crystal  symmetry  functional  result
TbMnO3  Pnma  r2SCAN+U  depth of the other spin channel's band edge below the valence band maximum 1.71 eV; opposite-spin conduction band edge above the CBM 1.91 eV
MgMnSi2O6  No. 61  r2SCAN+U  atomic volume 10.8 Å^3/atom
Ba2(HF2)(PF6)F2  P-1  DFT-r2SCAN  ⟨V_Bader⟩(Ba) 24.6 Å3; ⟨V_Bader⟩(P) 2.1 Å3; ⟨V_Bader⟩(H) 0.9 Å3; ⟨V_Bader⟩(F) 14.9 Å3
RbAg2PSe2S2  No. 5  r2SCAN+rVV10  VB1–VB2 splitting 0.90 eV
Ta3H2  C2/m  DFT-r2SCAN  σ_abs/V for a small spherical nanoparticle in water at λ = 400–700 nm 13 μm²/μm³; σ_abs/V for a small spherical nanoparticle in water at λ = 700–1350 nm 5.1 μm²/μm³
Sc2Pt3Si5  No. 36  DFT-r2SCAN  real relative permittivity (n² − k²) at 633 nm 12; imaginary dielectric function ε_2(633 nm) 22
Ag2BiSbSe4  No. 74  DFT-r2SCAN  electron effective mass m_e* along the a direction 0.24 m_e; electron m* (∥ b) 0.24 m_e; electron effective mass along c 0.25 m_e
Ca3Al2P4  No. 58  r2SCAN shifted to the HSE06 gap  refractive index in the long-wavelength limit 2.75; electronic contribution to the dielectric constant 7.56; optical constant n at 589 nm 3.08; double refraction at long wavelengths 0.061; birefringence value (Δn) at λ = 589 nm 0.144; direct absorption edge (α = 1 μm⁻¹) 2.15 eV
NaIn2TiBr6  No. 2  r2SCAN+U+rVV10  density of states effective mass for electrons 4.3 m_e; conduction-band effective DOS at 300 K 2.3e+20 cm⁻³; CB1–CB2 separation within the CBM spin channel 0.02 eV; m_h* 3.9 m_e; hole DOS mass m_dh 5.7 m_e; valence band effective density of states N_v at 300 K 3.4e+20 cm⁻³
La4TiO4Se4  C2/m  DFT-r2SCAN  density of states effective mass for electrons 2.9 m_e; conduction-band effective DOS at 300 K 1.2e+20 cm⁻³; energy difference between the first and second conduction bands 1.11 eV; m_h* 1.5 m_e; hole DOS mass m_dh 4.1 m_e; valence band effective density of states N_v at 300 K 2.1e+20 cm⁻³
Ag2WSe4  No. 121  r2SCAN+rVV10 shifted to the HSE06 gap  refractive index in the long-wavelength limit 2.80; electronic contribution to the dielectric constant 7.85; optical constant n at 589 nm 3.74; double refraction at long wavelengths 0.002; birefringence value (Δn) at λ = 589 nm 0.447; direct absorption edge (α = 1 μm⁻¹) 2.13 eV
V5Ir4Pd  No. 123  DFT-r2SCAN  magnetization M 0.00 μ_B/atom